Relaxed structures from a DFT study of Mg at the coincidence interface of Ir(111) with β-Si3N4(0001)

They can include metastable forms and reference structures, such as a clean host or a free molecule. Learned potentials proposed many of the starting structures, and made any amorphous part.

A periodic cell (Ir124MgN96Si72), relaxed in r2SCAN with the first 67 atoms held:
293
Lattice="13.5935 0 0 -6.7967 11.7723 0 -0.6622 -0.2067 22.9038" pbc="T T T"
Ir -0.175 1.789 1.442
Ir 5.171 1.795 1.435
Ir 10.735 1.868 1.389
Ir 0.954 4.197 1.37
Ir -2.969 6.338 1.383
Ir -3.002 11.196 1.44
Ir -0.253 11.193 1.434
Ir 9.219 4.051 1.47
Ir 7.773 6.46 1.53
Ir -0.32 6.565 1.455
Ir 2.485 6.605 1.521
Ir 5.256 11.116 1.526
Ir -1.621 4.132 1.635
Ir 3.691 4.161 1.587
Ir 6.486 4.155 1.584
Ir -4.312 8.729 1.578
Ir 1.13 8.877 1.57
Ir 3.842 8.855 1.643
Ir -5.702 11.151 1.582
Ir 2.544 11.29 1.57
Ir 2.469 1.737 1.694
Ir 7.839 1.787 1.68
Ir 5.148 6.513 1.658
Ir 6.515 8.815 1.656
Ir -1.596 8.893 1.679
Si 2.797 -0.15 20.997
N 4.523 0.003 20.964
N 11.264 1.145 21
N 2.027 1.412 20.97
N 6.979 1.462 20.963
Si 5.244 1.575 20.997
N 0.154 5.288 21.009
N 8.917 5.367 21.014
N -2.249 8.92 20.965
N 1.953 9.21 21.017
N 6.962 9.413 21.047
Si -1.275 10.36 20.984
Si -1.239 2.528 21.108
Si 9.57 3.732 21.108
N 4.636 4.958 21.062
Si -1.589 5.54 21.111
Si 5.614 6.447 21.135
Si 2.742 7.613 21.112
Si 5.185 9.518 21.121
N -2.284 3.933 21.216
N 4.514 7.858 21.194
N 8.872 -0.081 22.366
Si 10.645 0.282 22.378
Si 7.887 1.444 22.43
Si 1.595 2.211 22.436
N 4.719 2.359 22.413
N 2.426 3.825 22.381
Si 4.23 4.003 22.446
Si 1.222 5.179 22.379
Si 8.481 6.345 22.387
N 6.786 6.453 22.375
N 2.162 6.594 22.355
N -4.546 8.063 22.375
Si -2.733 8.147 22.429
Si -5.604 9.538 22.435
Si 1.342 10.043 22.408
N -0.333 10.408 22.403
N 4.593 10.528 22.363
N -4.419 10.777 22.409
N -0.151 2.511 22.5
N 9.013 2.805 22.5
N -2.12 6.487 22.5
Ir 11.963 1.024 3.644
Ir 1.063 5.703 3.646
Ir 9.262 5.69 3.647
Ir 3.85 0.971 3.747
Ir 6.483 0.973 3.743
Ir 5.132 3.348 3.748
Ir -4.344 10.394 3.745
Ir 1.092 10.444 3.744
Ir 1.062 0.993 3.799
Ir 9.248 1.025 3.824
Ir -0.279 3.346 3.78
Ir 2.412 3.349 3.825
Ir 7.886 3.369 3.788
Ir 10.604 3.362 3.801
Ir -1.63 5.705 3.798
Ir 3.761 5.715 3.782
Ir 6.515 5.69 3.791
Ir -2.982 8.036 3.809
Ir 7.894 8.033 3.772
Ir -0.263 8.054 3.776
Ir 2.423 8.081 3.775
Ir 5.155 8.065 3.828
Ir 6.535 10.421 3.799
Ir -1.636 10.463 3.752
Ir 3.824 10.451 3.769
Ir -0.316 0.212 5.997
Ir 2.4 0.225 5.96
Ir 5.147 0.216 6.011
Ir 7.877 0.223 5.953
Ir 10.602 0.203 5.992
Ir -1.654 2.55 5.976
Ir 1.05 2.565 5.996
Ir 3.788 2.56 5.979
Ir 6.52 2.563 5.974
Ir 9.241 2.59 6.002
Ir -3.015 4.935 5.983
Ir -0.268 4.915 5.965
Ir 2.431 4.936 5.969
Ir 5.131 4.907 5.972
Ir 7.867 4.939 5.99
Ir -4.382 7.27 5.957
Ir -1.631 7.258 5.961
Ir 1.096 7.283 5.992
Ir 3.772 7.288 6.015
Ir 6.504 7.268 6.016
Ir -5.72 9.632 5.983
Ir -3.013 9.628 5.965
Ir -0.289 9.64 5.983
Ir 2.42 9.641 5.984
Ir 5.152 9.636 6.031
Ir -1.649 8.846 8.144
Ir -3.053 11.211 8.108
Ir -0.298 1.755 8.249
Ir 2.438 1.773 8.231
Ir 5.173 1.784 8.182
Ir 7.892 1.793 8.184
Ir 10.615 1.79 8.223
Ir -1.633 4.146 8.151
Ir 3.775 4.146 8.18
Ir 6.514 4.137 8.172
Ir 1.068 4.157 8.184
Ir 9.241 4.161 8.221
Ir -3.078 6.542 8.207
Ir -0.275 6.498 8.156
Ir 5.124 6.474 8.187
Ir -4.378 8.834 8.228
Ir 1.048 8.846 8.189
Ir 6.486 8.849 8.227
Ir 3.748 8.85 8.205
Ir -5.762 11.233 8.193
Ir -0.252 11.224 8.206
Ir 2.424 11.19 8.189
Ir 7.874 6.527 8.258
Ir 5.129 11.172 8.332
Ir 2.398 6.497 8.354
Ir -1.693 5.801 10.241
Mg -1.79 10.462 10.188
Ir 3.833 0.993 10.343
Ir 9.259 0.992 10.327
Ir 2.402 3.363 10.334
Ir -0.325 8.002 10.313
Ir 5.034 7.996 10.335
Ir -4.467 10.441 10.325
Ir 6.7 1.045 10.399
Ir -0.259 3.266 10.4
Ir 5.202 3.291 10.414
Ir 7.918 3.382 10.422
Ir 10.656 3.408 10.43
Ir 6.503 5.69 10.373
Ir 11.857 0.938 10.477
Ir 1.149 1.053 10.524
Ir 3.797 5.562 10.487
Ir 9.186 5.788 10.493
Ir 7.812 8.121 10.516
Ir -3.004 8.159 10.487
Ir 6.493 10.425 10.529
Ir 0.957 5.62 10.551
Ir 2.28 8.024 10.695
Ir 0.827 10.362 10.685
Ir 3.691 10.356 10.653
N 2.179 9.647 12.037
N 4.538 0.044 12.316
Si 5.238 1.772 12.378
N -2.066 8.919 12.366
N 7.044 9.278 12.355
Si 5.27 9.519 12.432
Si -0.948 10.298 12.438
Si -4.042 11.481 12.409
N 11.622 1.087 12.505
N 1.867 1.203 12.49
N 6.892 1.36 12.495
Si -1.127 2.567 12.49
Si 9.424 3.76 12.46
N -2.35 3.862 12.514
N 0.202 5.414 12.517
N 9.024 5.409 12.515
Si -1.519 5.509 12.487
Si 5.827 6.326 12.472
Si 3.251 6.899 12.509
N 4.795 7.824 12.472
N 4.302 5.402 12.647
N 9.151 0.056 13.719
Si 1.687 10.212 13.733
Si 10.922 0.22 13.789
Si 8.015 1.419 13.78
Si 1.543 2.268 13.806
N 4.736 2.579 13.842
N 2.256 3.895 13.754
N -4.459 7.891 13.756
Si -2.692 8.067 13.762
Si -5.514 9.291 13.788
N -0.167 2.583 13.932
N 9 2.874 13.88
Si 3.969 4.16 13.861
Si 1.207 5.323 13.87
Si 8.466 6.274 13.859
N -2.029 6.43 13.877
N 6.704 6.351 13.941
N 2.284 6.736 13.925
N -0.081 10.309 13.9
N 4.797 10.352 13.874
N -4.467 10.669 13.886
N 4.578 0.011 15.201
N 2.115 9.305 15.207
N 7.059 9.291 15.247
N 11.381 1.052 15.278
N 2.054 1.43 15.276
N 7.041 1.446 15.26
Si 5.282 1.649 15.25
Si -1.201 2.508 15.319
Si 9.571 3.746 15.3
N -2.256 3.932 15.279
N 4.555 4.974 15.312
N 0.229 5.381 15.32
N 8.893 5.379 15.316
Si -1.537 5.56 15.311
Si 5.619 6.396 15.32
Si 2.801 7.669 15.29
N 4.573 7.835 15.251
N -2.199 8.895 15.252
Si 5.297 9.464 15.29
Si -1.171 10.337 15.278
Si -3.994 11.59 15.277
N 9.087 0.007 16.68
Si 10.855 0.19 16.699
Si 8.034 1.442 16.695
Si 1.559 2.312 16.708
N 4.787 2.502 16.702
N 9.063 2.892 16.74
N 2.281 3.939 16.715
Si 4.048 4.117 16.738
Si 1.235 5.38 16.735
Si 8.366 6.235 16.736
N -2.019 6.426 16.746
N 2.263 6.835 16.736
N -4.512 7.86 16.706
Si -2.745 8.046 16.688
Si -5.557 9.292 16.704
Si 1.583 10.156 16.674
N -0.188 10.316 16.711
N 4.793 10.339 16.722
N -4.522 10.737 16.712
N -0.211 2.487 16.759
N 6.593 6.397 16.764
N 4.542 0.004 18.116
N 11.35 1.043 18.148
N 2.031 1.444 18.149
N 7.036 1.46 18.133
Si 5.262 1.628 18.137
N -2.244 8.891 18.134
N 2.046 9.29 18.135
N 7.026 9.313 18.15
Si -1.208 10.34 18.134
Si -4.024 11.593 18.146
Si -1.218 2.494 18.191
Si 9.567 3.747 18.189
N -2.261 3.931 18.208
N 4.555 4.974 18.181
N 0.229 5.393 18.166
N 8.83 5.362 18.175
Si -1.54 5.555 18.19
Si 5.586 6.424 18.201
Si 2.776 7.67 18.183
N 4.54 7.856 18.195
Si 5.255 9.479 18.179
N 9.063 0.002 19.616
Si 10.829 0.195 19.582
Si 8.023 1.448 19.574
Si 1.531 2.318 19.581
N -0.241 2.483 19.64
N 4.76 2.495 19.574
N 9.052 2.898 19.632
N 2.266 3.943 19.64
Si 4.049 4.118 19.617
Si 1.212 5.376 19.601
Si 8.332 6.231 19.603
N -2.035 6.415 19.632
N 6.572 6.428 19.636
N 2.263 6.803 19.612
N -4.548 7.859 19.63
Si -2.773 8.034 19.569
Si -5.595 9.311 19.605
Si 1.535 10.144 19.577
N -0.224 10.331 19.57
N 4.743 10.345 19.61
N -4.543 10.736 19.577

A slab (Ir124N96Si72), relaxed in r2SCAN with the first 67 atoms held:
292
Lattice="13.5935 0 0 -6.7967 11.7723 0 0 0 34.08" pbc="T T F"
N 4.512 0.007 15.265
N 11.263 1.143 15.309
N 2.021 1.412 15.267
N 6.974 1.462 15.267
Si 5.238 1.579 15.294
N 4.63 4.959 15.343
N 0.153 5.287 15.309
N 8.916 5.365 15.309
N -2.256 8.92 15.267
N 1.944 9.202 15.343
N 6.962 9.406 15.343
Si -1.286 10.365 15.294
Si -4.009 11.622 15.294
Si -1.24 2.526 15.41
Si 9.569 3.729 15.41
Si -1.59 5.539 15.41
Si 5.612 6.444 15.424
Si 2.74 7.608 15.424
Si 5.184 9.514 15.424
N 11.309 3.931 15.517
N 4.512 7.856 15.495
Si 10.638 0.276 16.682
Si 7.883 1.437 16.733
Si 1.588 2.211 16.733
N 4.718 2.366 16.709
N 2.419 3.825 16.675
Si 4.221 4.007 16.731
Si 1.216 5.178 16.682
Si 8.479 6.34 16.682
N 6.784 6.451 16.665
N 2.16 6.59 16.665
N -4.545 8.058 16.675
Si -2.732 8.146 16.733
Si 7.99 9.528 16.731
Si 1.325 10.031 16.731
N -0.345 10.422 16.709
N 4.592 10.525 16.665
N -4.431 10.778 16.709
N 2.068 11.683 16.675
N -0.155 2.509 16.801
N 9.012 2.798 16.801
N -2.118 6.487 16.801
Ir 4.513 1.592 18.641
Ir 10.074 1.665 18.585
Ir 0.295 3.995 18.585
Ir 9.964 6.134 18.585
Ir -3.658 10.989 18.641
Ir -0.913 10.986 18.641
Ir -0.835 1.588 18.661
Ir 8.554 3.848 18.661
Ir 7.115 6.255 18.73
Ir -0.98 6.359 18.661
Ir 1.825 6.401 18.73
Ir 4.596 10.91 18.73
Ir 11.309 3.931 18.84
Ir 3.032 3.961 18.783
Ir 5.827 3.951 18.783
Ir 8.625 8.521 18.783
Ir 0.473 8.669 18.783
Ir 7.236 10.947 18.783
Ir 1.879 11.084 18.783
Ir 1.815 1.53 18.889
Ir 7.179 1.582 18.889
Ir 4.49 6.31 18.857
Ir 3.184 8.647 18.857
Ir 5.862 8.61 18.857
Ir -2.255 8.682 18.889
N 4.512 0.007 6.501
N 11.309 3.931 6.519
N 4.512 7.855 6.519
N 11.292 1.085 6.722
N 2.058 1.45 6.714
N 6.988 1.412 6.713
N 4.493 5.014 6.718
N 0.188 5.34 6.722
N 8.852 5.369 6.722
N -2.306 8.933 6.714
N 2.061 9.293 6.718
N 6.982 9.26 6.718
Si 2.811 0.053 6.941
Si 5.402 1.458 6.941
Si -1.474 10.283 6.941
Si 12.12 2.436 6.957
Si 9.608 3.976 6.957
Si -1.396 5.381 6.957
Si 5.325 6.362 6.956
Si 2.812 7.898 6.956
Si 5.399 9.306 6.956
N 9.045 0.006 8.084
Si 10.8 0.193 8.062
Si 8.006 1.433 8.055
Si 1.531 2.321 8.055
N 4.71 2.466 8.139
N 2.247 3.933 8.084
Si 4.002 4.121 8.058
Si 1.207 5.36 8.062
Si 8.326 6.241 8.062
N 9.041 7.855 8.084
Si -2.797 8.041 8.055
Si 8.001 9.281 8.058
Si 1.533 10.165 8.058
N -0.255 10.38 8.139
N -4.512 10.721 8.139
N -0.256 2.537 8.156
N 9.087 2.872 8.156
N -2.091 6.385 8.156
N 6.541 6.459 8.157
N 2.288 6.797 8.157
N 4.707 10.31 8.157
N 4.512 0.007 9.528
N 11.335 1.014 9.581
N 1.974 1.448 9.571
N 7.029 1.486 9.571
Si 5.262 1.638 9.603
Si -1.248 2.469 9.624
Si 9.524 3.765 9.624
N 11.309 3.931 9.559
N 4.535 4.943 9.579
N 0.229 5.412 9.581
N 8.77 5.368 9.581
Si -1.536 5.561 9.625
Si 5.549 6.394 9.624
Si 2.728 7.689 9.624
N 4.512 7.856 9.558
N -2.263 8.861 9.571
N 1.978 9.292 9.578
N 7.023 9.331 9.578
Si 5.26 9.484 9.624
Si -1.247 10.314 9.602
Si -4.072 11.614 9.602
N 9.046 0.005 11.026
Si 10.809 0.187 11.015
Si 8.009 1.441 11.005
Si 1.522 2.319 11.005
N -0.25 2.49 11.048
N 4.749 2.501 11.02
N 9.043 2.89 11.048
N 2.247 3.935 11.026
Si 4.01 4.12 11.015
Si 1.208 5.37 11.015
Si 8.316 6.237 11.015
N -2.053 6.414 11.048
N 6.546 6.411 11.046
N 2.244 6.816 11.046
N 9.04 7.854 11.025
Si -2.792 8.035 11.005
Si 7.998 9.288 11.015
Si 1.528 10.158 11.015
N -0.244 10.328 11.02
N 4.746 10.34 11.046
N -4.563 10.738 11.02
N 4.512 0.007 12.428
N 2 1.444 12.444
N 7.012 1.465 12.444
N -2.273 8.886 12.444
N 11.325 1.043 12.458
Si 5.238 1.629 12.451
Si -1.246 2.492 12.494
Si 9.543 3.751 12.494
N 11.309 3.931 12.507
N 4.529 4.974 12.464
N 0.208 5.39 12.458
N 8.8 5.361 12.458
Si -1.558 5.55 12.494
Si 5.557 6.423 12.495
Si 2.749 7.667 12.495
N 4.512 7.856 12.5
N 2.008 9.281 12.464
N 6.999 9.311 12.464
Si 5.23 9.476 12.495
Si -1.243 10.34 12.451
Si -4.052 11.598 12.451
Si 10.815 0.194 13.895
Si 8.011 1.446 13.879
Si 1.517 2.318 13.879
N -0.255 2.484 13.935
N 4.743 2.499 13.878
N 9.041 2.897 13.935
N 2.251 3.941 13.936
Si 4.032 4.121 13.905
Si 1.199 5.372 13.895
Si 8.319 6.228 13.895
N -2.046 6.413 13.935
N 6.559 6.425 13.922
N 2.25 6.797 13.922
N 9.033 7.855 13.936
Si -2.789 8.03 13.879
Si 7.987 9.307 13.905
Si 1.518 10.139 13.905
N -0.243 10.333 13.878
N 4.727 10.344 13.921
N -4.558 10.734 13.878
N 2.252 11.771 13.936
Ir 11.319 0.817 20.842
Ir 0.403 5.487 20.843
Ir 8.613 5.475 20.842
Ir 0.421 0.786 20.993
Ir 3.196 0.765 20.95
Ir 5.829 0.76 20.951
Ir 8.603 0.819 21.021
Ir -0.932 3.144 21.017
Ir 1.764 3.137 21.018
Ir 4.486 3.135 20.955
Ir 9.947 3.146 21.002
Ir 7.237 3.154 20.994
Ir -2.277 5.499 21.001
Ir 3.11 5.493 20.97
Ir 5.866 5.465 20.983
Ir -3.621 7.822 21.017
Ir -0.92 7.84 21.001
Ir 4.513 7.849 21.017
Ir 7.25 7.816 20.968
Ir 1.771 7.869 20.981
Ir -4.983 10.182 20.966
Ir 0.442 10.23 20.953
Ir 3.165 10.238 20.983
Ir 5.899 10.219 20.984
Ir -2.285 10.257 20.952
Ir 1.791 0.001 23.198
Ir 7.229 0.003 23.177
Ir 9.954 0.001 23.191
Ir 0.425 2.351 23.204
Ir 3.15 2.352 23.18
Ir 5.869 2.361 23.195
Ir 8.59 2.372 23.206
Ir 11.299 2.353 23.191
Ir -0.917 4.713 23.188
Ir 1.791 4.722 23.188
Ir 4.499 4.706 23.186
Ir 7.222 4.724 23.195
Ir 9.952 4.722 23.184
Ir -2.27 7.062 23.208
Ir 0.447 7.07 23.199
Ir 3.139 7.077 23.19
Ir 5.869 7.053 23.191
Ir 8.585 7.063 23.185
Ir -3.638 9.419 23.177
Ir -0.92 9.414 23.201
Ir 1.795 9.436 23.184
Ir 4.524 9.422 23.197
Ir 7.242 9.411 23.189
Ir -2.282 11.769 23.216
Ir 5.866 11.763 23.189
Ir 1.789 1.567 25.409
Ir 4.507 1.567 25.387
Ir 7.225 1.574 25.408
Ir 9.953 1.578 25.39
Ir 12.665 1.572 25.399
Ir 0.424 3.924 25.383
Ir 3.142 3.927 25.39
Ir 5.871 3.926 25.398
Ir 8.589 3.935 25.398
Ir 11.313 3.923 25.396
Ir -3.621 6.291 25.405
Ir 1.77 6.291 25.416
Ir 4.509 6.281 25.395
Ir 7.237 6.277 25.397
Ir 0.408 8.62 25.443
Ir 3.156 8.64 25.393
Ir 5.873 8.635 25.395
Ir 8.593 8.63 25.387
Ir -3.645 10.982 25.381
Ir -0.924 10.974 25.405
Ir 1.801 10.998 25.387
Ir 4.515 10.997 25.398
Ir 7.228 10.989 25.395
Ir -0.92 6.314 25.455
Ir -2.252 8.617 25.458
Ir -2.308 5.458 27.549
Ir -3.678 7.853 27.546
Ir 1.826 7.854 27.548
Ir -2.307 10.232 27.549
Ir 0.461 10.226 27.532
Ir 0.43 0.78 27.577
Ir 3.156 0.781 27.572
Ir 5.869 0.781 27.579
Ir 8.589 0.79 27.57
Ir 11.309 0.78 27.571
Ir -0.929 3.149 27.571
Ir 1.79 3.137 27.569
Ir 4.519 3.146 27.553
Ir 7.222 3.144 27.573
Ir 9.953 3.145 27.574
Ir 0.458 5.463 27.55
Ir 3.149 5.496 27.572
Ir 5.87 5.488 27.57
Ir 8.59 5.498 27.58
Ir 4.513 7.848 27.574
Ir 7.23 7.843 27.566
Ir -5.009 10.204 27.556
Ir 3.156 10.206 27.564
Ir 5.876 10.213 27.571

A slab (Ir124N96Si72), relaxed in r2SCAN with the first 67 atoms held:
292
Lattice="13.5935 0 0 -6.7967 11.7723 0 0 0 34.08" pbc="T T F"
N 4.512 0.007 15.265
N 11.263 1.143 15.309
N 2.021 1.412 15.267
N 6.974 1.462 15.267
Si 5.238 1.579 15.294
N 4.63 4.959 15.343
N 0.153 5.287 15.309
N 8.916 5.365 15.309
N -2.256 8.92 15.267
N 1.944 9.202 15.343
N 6.962 9.406 15.343
Si -1.286 10.365 15.294
Si -4.009 11.622 15.294
Si -1.24 2.526 15.41
Si 9.569 3.729 15.41
Si -1.59 5.539 15.41
Si 5.612 6.444 15.424
Si 2.74 7.608 15.424
Si 5.184 9.514 15.424
N 11.309 3.931 15.517
N 4.512 7.856 15.495
Si 10.638 0.276 16.682
Si 7.883 1.437 16.733
Si 1.588 2.211 16.733
N 4.718 2.366 16.709
N 2.419 3.825 16.675
Si 4.221 4.007 16.731
Si 1.216 5.178 16.682
Si 8.479 6.34 16.682
N 6.784 6.451 16.665
N 2.16 6.59 16.665
N -4.545 8.058 16.675
Si -2.732 8.146 16.733
Si 7.99 9.528 16.731
Si 1.325 10.031 16.731
N -0.345 10.422 16.709
N 4.592 10.525 16.665
N -4.431 10.778 16.709
N 2.068 11.683 16.675
N -0.155 2.509 16.801
N 9.012 2.798 16.801
N -2.118 6.487 16.801
Ir 4.513 1.592 18.641
Ir 10.074 1.665 18.585
Ir 0.295 3.995 18.585
Ir 9.964 6.134 18.585
Ir -3.658 10.989 18.641
Ir -0.913 10.986 18.641
Ir -0.835 1.588 18.661
Ir 8.554 3.848 18.661
Ir 7.115 6.255 18.73
Ir -0.98 6.359 18.661
Ir 1.825 6.401 18.73
Ir 4.596 10.91 18.73
Ir 11.309 3.931 18.84
Ir 3.032 3.961 18.783
Ir 5.827 3.951 18.783
Ir 8.625 8.521 18.783
Ir 0.473 8.669 18.783
Ir 7.236 10.947 18.783
Ir 1.879 11.084 18.783
Ir 1.815 1.53 18.889
Ir 7.179 1.582 18.889
Ir 4.49 6.31 18.857
Ir 3.184 8.647 18.857
Ir 5.862 8.61 18.857
Ir -2.255 8.682 18.889
N 4.513 0.008 6.5
N 11.309 3.932 6.519
N 4.512 7.857 6.519
N 11.293 1.086 6.721
N 6.989 1.414 6.713
N 2.058 1.45 6.713
N 4.494 5.014 6.718
N 0.189 5.341 6.721
N 8.852 5.37 6.721
N -2.306 8.933 6.713
N 2.061 9.294 6.718
N 6.983 9.261 6.717
Si 2.811 0.054 6.941
Si 5.403 1.458 6.941
Si -1.474 10.284 6.941
Si 12.12 2.437 6.957
Si 9.609 3.977 6.957
Si -1.395 5.382 6.957
Si 5.325 6.363 6.956
Si 2.813 7.899 6.956
Si 5.399 9.307 6.956
N 9.045 0.007 8.084
Si 10.8 0.194 8.062
Si 8.007 1.434 8.055
Si 1.531 2.321 8.055
N 4.709 2.466 8.139
N 2.247 3.934 8.084
Si 4.002 4.121 8.058
Si 1.208 5.361 8.062
Si 8.326 6.242 8.062
N 9.042 7.855 8.084
Si -2.797 8.041 8.055
Si 8.002 9.282 8.057
Si 1.533 10.166 8.058
N -0.254 10.381 8.139
N -4.511 10.722 8.139
N -0.256 2.539 8.156
N 9.088 2.872 8.156
N -2.092 6.386 8.156
N 6.541 6.461 8.157
N 2.289 6.798 8.156
N 4.707 10.311 8.157
N 4.512 0.008 9.528
N 11.336 1.015 9.581
N 1.973 1.448 9.571
N 7.029 1.488 9.571
Si 5.263 1.639 9.602
Si -1.248 2.469 9.624
Si 9.524 3.766 9.624
N 11.309 3.932 9.559
N 4.535 4.944 9.578
N 0.229 5.414 9.581
N 8.769 5.368 9.581
Si -1.536 5.561 9.624
Si 5.549 6.394 9.624
Si 2.728 7.689 9.624
N 4.512 7.856 9.558
N -2.262 8.861 9.57
N 1.978 9.293 9.578
N 7.023 9.333 9.578
Si 5.26 9.485 9.624
Si -1.247 10.315 9.602
Si -4.072 11.614 9.602
N 9.047 0.006 11.025
Si 10.809 0.187 11.015
Si 8.009 1.442 11.005
Si 1.522 2.319 11.005
N -0.25 2.491 11.048
N 4.749 2.501 11.019
N 9.044 2.891 11.047
N 2.247 3.936 11.025
Si 4.01 4.121 11.015
Si 1.208 5.371 11.015
Si 8.316 6.238 11.015
N -2.054 6.414 11.048
N 6.547 6.412 11.046
N 2.244 6.816 11.046
N 9.04 7.854 11.025
Si -2.791 8.035 11.005
Si 7.998 9.289 11.015
Si 1.528 10.159 11.015
N -0.244 10.329 11.019
N 4.746 10.34 11.046
N -4.562 10.738 11.019
N 4.512 0.008 12.427
N 2 1.444 12.444
N 7.012 1.466 12.444
N -2.273 8.887 12.444
N 11.326 1.044 12.458
Si 5.238 1.629 12.45
Si -1.246 2.493 12.493
Si 9.543 3.752 12.493
N 11.309 3.932 12.507
N 4.529 4.975 12.464
N 0.208 5.39 12.458
N 8.8 5.362 12.458
Si -1.558 5.551 12.493
Si 5.557 6.424 12.495
Si 2.749 7.667 12.495
N 4.512 7.856 12.5
N 2.008 9.282 12.464
N 6.999 9.312 12.464
Si 5.23 9.477 12.495
Si -1.243 10.34 12.45
Si -4.052 11.598 12.45
Si 10.815 0.194 13.895
Si 8.011 1.446 13.879
Si 1.517 2.318 13.879
N -0.255 2.485 13.935
N 4.743 2.499 13.878
N 9.041 2.897 13.935
N 2.251 3.941 13.935
Si 4.031 4.121 13.905
Si 1.199 5.372 13.895
Si 8.319 6.228 13.894
N -2.046 6.413 13.935
N 6.559 6.426 13.921
N 2.25 6.798 13.921
N 9.033 7.855 13.935
Si -2.788 8.031 13.878
Si 7.987 9.307 13.905
Si 1.518 10.139 13.905
N -0.243 10.334 13.878
N 4.727 10.344 13.921
N -4.558 10.734 13.878
N 2.252 11.771 13.936
Ir 8.61 5.476 20.843
Ir 11.31 0.816 20.855
Ir 0.403 5.494 20.856
Ir 0.42 0.789 20.996
Ir 3.202 0.762 20.962
Ir 5.828 0.762 20.951
Ir 8.598 0.815 21.023
Ir -0.931 3.138 21.003
Ir 1.759 3.14 21.018
Ir 4.482 3.137 20.954
Ir 9.947 3.148 21.002
Ir 7.237 3.153 20.995
Ir -2.28 5.497 21.002
Ir 3.113 5.492 20.969
Ir 5.866 5.467 20.984
Ir -3.624 7.826 21.019
Ir -0.92 7.842 20.997
Ir 7.25 7.817 20.969
Ir 1.771 7.873 20.981
Ir 4.51 7.852 21.019
Ir -4.986 10.185 20.952
Ir 0.442 10.231 20.963
Ir 3.169 10.241 20.971
Ir 5.9 10.217 20.983
Ir -2.286 10.258 20.951
Ir 4.516 0.001 23.22
Ir 7.231 0.005 23.187
Ir 9.957 0.001 23.187
Ir 0.422 2.349 23.198
Ir 3.149 2.357 23.182
Ir 5.869 2.359 23.196
Ir 8.59 2.368 23.204
Ir 11.3 2.356 23.191
Ir -0.921 4.712 23.188
Ir 1.795 4.723 23.191
Ir 4.499 4.709 23.188
Ir 7.219 4.723 23.195
Ir 9.947 4.721 23.186
Ir -2.27 7.062 23.202
Ir 0.448 7.071 23.198
Ir 3.137 7.077 23.192
Ir 5.869 7.054 23.192
Ir 8.582 7.064 23.189
Ir -3.636 9.418 23.175
Ir -0.916 9.423 23.204
Ir 1.792 9.438 23.192
Ir 4.522 9.428 23.191
Ir 7.241 9.415 23.185
Ir -5.006 11.771 23.198
Ir 5.866 11.76 23.197
Ir 1.789 1.57 25.407
Ir 4.501 1.569 25.385
Ir 7.226 1.556 25.429
Ir 9.954 1.578 25.387
Ir 12.665 1.572 25.397
Ir 0.427 3.931 25.386
Ir 3.14 3.926 25.391
Ir 5.871 3.928 25.396
Ir 8.588 3.932 25.399
Ir 11.309 3.928 25.4
Ir -0.918 6.281 25.399
Ir 1.783 6.281 25.399
Ir 4.509 6.286 25.398
Ir 7.234 6.277 25.401
Ir 9.952 6.281 25.389
Ir 5.871 8.635 25.397
Ir 8.598 8.629 25.389
Ir -2.262 8.651 25.428
Ir 0.436 8.669 25.443
Ir 3.134 8.652 25.415
Ir -3.641 10.99 25.384
Ir -0.899 10.982 25.441
Ir 1.775 10.985 25.435
Ir 4.513 11 25.396
Ir 7.229 10.992 25.394
Ir 8.609 0.817 27.549
Ir 3.188 10.21 27.545
Ir 0.435 0.791 27.577
Ir 3.15 0.786 27.573
Ir 5.848 0.812 27.551
Ir 11.307 0.786 27.571
Ir -0.924 3.142 27.572
Ir 1.78 3.134 27.57
Ir 4.51 3.146 27.556
Ir 7.226 3.141 27.581
Ir 9.952 3.144 27.573
Ir -2.286 5.493 27.574
Ir 0.438 5.497 27.571
Ir 3.15 5.5 27.566
Ir 5.876 5.496 27.572
Ir 8.584 5.503 27.572
Ir -3.64 7.849 27.578
Ir -0.944 7.824 27.554
Ir 1.808 7.828 27.552
Ir 7.231 7.844 27.563
Ir 4.511 7.851 27.581
Ir -5.011 10.204 27.559
Ir -2.325 10.212 27.553
Ir 5.875 10.208 27.572
